Compound; Symmetry; Functional; Computed band gap Eg [eV]
bismuth scandium gallium oxide Bi2ScGaO6; No. 14; DFT-HSE06; 3.9